Computed values

| crystal | space group | system | theory | remark | result |
|---|---|---|---|---|---|
| trigonal B3 N2 P1 | P3m1 | neutral missing B atom (next to 3 N), 24 atoms/cell | r²SCAN | - | average DOS within approximately ±0.4 eV of the Fermi level 0.194 states/eV per atom |
| ZnSnO3 | C2/m | (001) surface, 12.0 Å film | PBE | - | mean distance to the closest neighbouring atom 1.969 Å; extent of the slab's atomic coordinates along the surface normal 10.70 Å; shortest interatomic distance 1.892 Å |
| SnSi5 | I-4m2 | Sb substituting for Sn, 1 in 5 | MACE-MPA-0 (machine-learned potential) | - | substitution energy E_sub 0.2 eV |
| Hf2SSe3 | P3m1 | neutral S interstitial, under -2% of biaxial strain in the (0001) plane, 24-atom cell, from the pure elements | PBE | doubtful: it includes the strain energy of another functional's geometry | E_form 2.0 eV |